Compound	System	Functional	Remark	Result
α-quartz SiO₂(0001) with a geminal silanol density of 9.7 nm⁻²	band of the O-H stretch of hydrogen-bonded OH bonded to Si (the higher in wavenumber of 2 such; 2 modes per cell) at the reacting site before the step O-H* + HfCl4 → O-HfCl3* + HCl, computational cell 1.4 nm² in area	PBEsol	such values missed their lab check in r2SCAN+rVV10	intensity-weighted ⟨ν̃_harm⟩ 3387 cm^-1
alpha-aluminum(III) oxide	C_Al–Cl_O, charge 0, C1 symmetry, local vibrational mode: the 2nd highest of 2, an asymmetric O-C-O stretch	PBEsol at r2SCAN's lattice	its lab check passed, but had no case like this	harmonic wavenumber 953 cm^-1
(2×1)-reconstructed Ge(100) surface with each dimer capped by one SH and one H and all SH on the same side of the row	band of the bend of SH bonded to Ge and Hf (the higher in wavenumber of 2 such; one mode per cell) at the reacting site after the step S-H* + HfCl4 → S-HfCl3* + HCl, computational cell 1.3 nm² in area	r2SCAN+rVV10	the product may have lower forms	harmonic wavenumber 708 cm^-1; harmonic wavenumber after deuteration (H → D) 512 cm^-1
bare Rh(111)	gain peak (mostly the C-O stretch of O bonded to C and Rh) in the infrared difference spectrum (after less before, reacting groups only, field normal to the surface, 20 cm-1 line width) of the step CoCp(CO)2 → Co(C5H5)(CO)* + CO*, 1.0 nm² cell	r2SCAN+rVV10	such values missed their lab check in r2SCAN+rVV10; the product may have lower forms	harmonic wavenumber 1485 cm^-1
A-type lanthanum sesquioxide	Al_La center, charge +1, C1 but nearly Cs symmetry, local vibrational mode: the highest of 4	r2SCAN	its lab check passed, but had no case like this	harmonic wavenumber 670 cm^-1
wurtzite gallium mononitride	As_N–B_Ga, charge +1, Cs symmetry, local vibrational mode: the highest of 7	r2SCAN	-	harmonic wavenumber 816 cm^-1; harmonic vibrational frequency with the defect's ¹¹B replaced by ¹⁰B 839 cm^-1; harmonic vibrational frequency with one ¹⁴N atom 1.57 Å from the defect's B replaced by ¹⁵N 812 cm^-1
adsorbate-free InAs(110)	band of the In-O stretch of O bonded to In and Mo (mixed with the skeletal bend at Mo bonded to As, Cl and two O; skeletal bend at In bonded to three As and O; one mode per cell) at the reacting site after the step MoO2Cl2 → MoO2Cl* + Cl*, computational cell 1.6 nm² in area	r2SCAN+rVV10	the product may have lower forms	harmonic wavenumber 331 cm^-1
Si(111)–H surface	band of the bend of GeH bonded to three Si (4 modes per cell) at the reacting site before the step H* + H* → H2(g) (at two neighbouring top atoms (Ge-H and Ge-H)), computational cell 1.2 nm² in area	rev-vdW-DF2	-	intensity-weighted ⟨ν̃_harm⟩ 552 cm^-1